Computed values

r²SCAN+U predicts that triclinic La8Cu7O19 (space group #2) has a highest magnetic moment on any atom of 0.63 Bohr magnetons, a saturation magnetisation μ_0M_s of 0.00 T and a min(E_non-FM) − EFM of -100 meV per magnetic atom.
r²SCAN+U gives rhombohedral FeIr3O6 (space group #146) a highest magnetic moment on any atom of 3.85 Bohr magnetons, a saturation magnetisation μ_0M_s of 0.00 T and a min(E_non-FM) − EFM of -2 meV per magnetic atom.
r²SCAN+U predicts that monoclinic CoTiTa2O8 (space group #12) has a highest magnetic moment on any atom of 2.62 Bohr magnetons, a saturation magnetisation μ_0M_s of 0.00 T and a min(E_non-FM) − EFM of -4 meV per magnetic atom.
r²SCAN+rVV10 predicts that trigonal K6PdH2 (space group #164) (remark: the magnetic order is undecided) has a highest magnetic moment on any atom of 0.03 Bohr magnetons, a saturation magnetisation μ_0M_s of 0.01 T and a Fermi-level spin polarization magnitude of 4 %.